crystal  theory  remark  thermochemical threshold energy at 0 K [eV]
dissociative electron attachment to gas-phase FeH₂(CO) producing FeH₂⁻ and CO  PBE0-D3(BJ)//ωB97X-D3(BJ)  not checked against measurements; a ground state's spin is unsure  -0.44